First-principles data

Calculations on a Cl atom (bonded to Al, and to Ru of the surface) of intact adsorbed AlMe2Cl on clean (110) surface of RuAl (θ = 1.00 nm⁻²) with PBEsol ΔSCF on r²SCAN+rVV10 geometries (remark: its lab check passed, but had no case like this; at best metastable, as a reacted form is lower) yield a core-level Cl 2p3/2 binding energy (from the Fermi level, calibrated to one measured line) of 198.80 eV.